| compound | symmetry | case | functional | remark | result |
|---|---|---|---|---|---|
| NiAl3 | Pnma, orthorhombic | complex of one Ni atom on an Al site and one Al vacancy | RPBE + transition-state theory with r2SCAN vibrations | the same calculation in r2SCAN missed its lab check on diffusion in compounds; its lowest form is Ni vacancy plus 2 × Ni on Al's site; a lower path may exist | log10(D_defect,c / cm² s⁻¹) at 300 °C -11.6 |
| (10-10) face of AlN whose topmost Al atoms each carry one NH2 and whose topmost N atoms each carry one H | - | band of the twist of CH2 bonded to C and N (3 modes per cell) at the reacting site after the step N-H* + Hf(NEtMe)4 → N-Hf(NEtMe)3* + HNEtMe, 0.9 nm² cell | r2SCAN+rVV10 | not checked against measurements; noisy force constants; the product may have lower forms | integrated IR absorption intensity per cell, polarised along the surface normal 3.4 km/mol |